First-principles data

formula & system & functional & remark & result \\
\hline
rearranged form of bare C54-TiSi2(001), after adsorbing 7.7 Cl per nm² & removal of one surface atom as SiCl4(g), simulation cell with a 1.57 nm² cross-section parallel to the surface & RPBE//r2SCAN+rVV10 & not checked against measurements; a rebuilt layer, which a real surface needn't reach; an upper bound & energy of removal at the most favourable site found, using surface ligands where any are needed 0.37 eV \\
O vacancy near the amorphous Al2O3/amorphous InGa3Zn2O8 interface & 0.3 Å into the amorphous InGa3Zn2O8 from interface 1, total charge +1, reaction: H in the O vacancy → the vacancy + H on a nearby anion & r2SCAN & one path at one site in one model; not checked against measurements & ΔE‡ (forward) 1.66 eV; backward barrier 1.75 eV; reaction energy ΔE_r (E_FS − E_IS) -0.09 eV \\
anti-aligned PtSe2 bilayer in the AbC AcB registry & compressive normal stress of 4 GPa across the layers, letters run bottom to top, capital letters denote anions & HSE06 on r2SCAN+rVV10 geometries & not checked against measurements & VBM relative to the vacuum level above (at 0.21 of the way from Γ to K) -5.222 eV; layer-projected weight of the valence band maximum (VBM) on layer 1 from the bottom 52 %; layer-projected weight of the valence band maximum (VBM) on layer 2 from the bottom 48 %; E_CBM − E_vac(top) at 0.50 of the way from Γ to M -4.320 eV; fraction of the CBM state localized on layer 1 from the bottom 45 %; fraction of the CBM state localized on layer 2 from the bottom 55 % \\
hydrogen interstitial near the interface of nitrided SiO2 on polar 4H-SiC surfaces & 1.0 Å into the 4H-SiC from interface 1, the Si face, (0001), of 4H-SiC against nitrided SiO2, bonded to 1 C + 1 Si at charge +1, bonded to 2 Si at charge -1 & HSE06 & one site in one model; a metastable level; this method missed its lab check; includes rebonding & E_vert(+1 → 0) − E_V in 4H-SiC 3.11 eV; relaxation energy after the vertical transition from charge +1 to 0 0.89 eV; E_vert(0 → +1) − E_V in 4H-SiC 1.30 eV; relaxation energy after the vertical transition from charge 0 to +1 0.93 eV; mass-weighted atomic displacement on charge capture or emission, ΔQ (+1/0) 5.3 amu^½ Å \\
AlN(10-10) surface terminated by one NH2 per top-layer Al and one H per top-layer N & reaction N-H* + WF6 → N-WF5* + HF (first ligand exchange), cell cross-section 0.93 nm² parallel to the surface & r2SCAN+rVV10 & other bonds change too & R(W-N) in the transition-state geometry, new bond 1.85 Å; d(N–H) at the TS (bond cleaved) 1.24 Å; d(W–F) at the TS (bond cleaved) 2.36 Å; lower bound on the imaginary frequency of the transition state 731 cm-1 \\
CHC adlayer on the Si/Ti-terminated Ti5Si3(0001) surface & 1.44 nm² of surface per periodic cell & rev-vdW-DF2 & not checked against measurements; the program warned about an electronic state & E_f per adsorbate at 0.7 nm⁻² (average, referenced to CH4(g) and H2(g)) 0.86 eV; E_f per adsorbate at 2.8 nm⁻² (average, referenced to CH4(g) and H2(g)) 1.45 eV; E_f per adsorbate at 3.5 nm⁻² (average, referenced to CH4(g) and H2(g)) 1.78 eV; E_f per adsorbate at 5.6 nm⁻² (average, referenced to CH4(g) and H2(g)) 2.34 eV; E_f per adsorbate at 6.9 nm⁻² (average, referenced to CH4(g) and H2(g)) 2.66 eV \\
N on O's site in amorphous In-Ga-Zn oxide (In:Ga:Zn = 1:1:2) & at an O site originally bonded to Ga at 1.80 Å, Ga at 1.88 Å, Zn at 1.96 Å & r2SCAN & a learned potential made the glass; not checked against measurements, and a related check on crystals missed; a single hole may be bound too weakly; one site in one model & effective correlation energy U 0.68 eV \\
SiOC(CH3)(CHC(CH3)(O)) adsorbed on the Mo(111) surface & - & r2SCAN+rVV10//rev-vdW-DF2 & the same calculation in rev-vdW-DF2 missed its lab check & formation energy relative to CH4(g), H2O(g), SiH4(g) and H2(g) 1.45 eV \\